We ran PBEsol ΔSCF on r2SCAN+rVV10 geometries on a surface Ir atom (bonded to 9 Ir, and to C of the adsorbate; 0.1 Å above the adsorbate-free surface's top heavy atom) beside the adsorbed product of the step Me* → CH2* + H* (earlier: Me is adsorbed alone) on bare Ir(111) (coverage 0.98 per nm²) (remark: the product may have lower forms) and found that its Ir 4f7/2 core-level binding energy relative to EF (calibrated against one experimental peak) is 60.56 eV and its binding energy offset of the iridium 4f7/2 photoemission peak from the substrate's own peak is -0.24 eV.